crystal, symmetry, system, theory, remark, result
WTa3B4, "P-1, no. 2", -, SOGGA, -, density of states N(E) averaged over approximately EF ± 0.4 eV 0.283 states/eV per atom
SrCsH3, "Pm-3m, no. 221", "+2% uniaxial strain along [001], other dimensions held", PBEsol, without LO-TO splitting, highest-frequency Γ mode without LO–TO splitting 1058 1/cm